Simulation summary

Q: What does PBE give for In$_{2}$MgO$_{6}$Si in P$\bar{6}$m2, hexagonal?
A: The formation energy from the elements is -1.91 eV atom⁻¹.

Task: estimate the PBEsol result for wurtzite CdTe in P6$_{3}$mc, hexagonal.
Answer: formation energy from the elements -0.38 eV atom⁻¹
When CdTe (zincblende, F-43m) is measured, the formation enthalpy is -22.1 kcal/mol.